First-principles data

Calculations on Al2 In1 O6 Y1 [R3] with RPBE (remark: doubtful: it includes the strain energy of another functional's geometry) yield an enthalpy of mixing ΔH_mix from the R32 end members InAlO3 and YAlO3 of -6.528 meV per atom.